DFT results

## 5-layer stack of MoS2 in AbA BcB CaC AbA CaC stacking, sites lettered from the bottom, anions in capitals
rev-vdW-DF2 results
remark: not checked against measurements
spacing between the facing atomic planes of layers 1 and 2 (from the bottom): 3.018 Å
spacing between the facing atomic planes of layers 2 and 3 (from the bottom): 3.017 Å
spacing between the facing atomic planes of layers 3 and 4 (from the bottom): 3.017 Å
spacing between the facing atomic planes of layers 4 and 5 (from the bottom): 3.018 Å